DFT results

crystal  symmetry  functional  E_form [eV/atom]
Sn4Sr4O11  Pm, #6  DFT-r2SCAN  -2.36
BiAuPtPd  F-43m, #216  DFT-r2SCAN  -0.09
VKCl2F  P4/mmm, #123  r2SCAN+U  -2.25
RbMnSn2I8  P-1  r2SCAN+U+rVV10  -0.69
C4H6AgN3  Pna2_1, #33  r2SCAN+rVV10  -0.02
Pt2Pr  Fd-3m, #227  DFT-r2SCAN  -1.11
RbK3Cu2P2  Pm  r2SCAN+rVV10  -0.42
La2MnRh4As3  P-4m2  DFT-r2SCAN  -1.00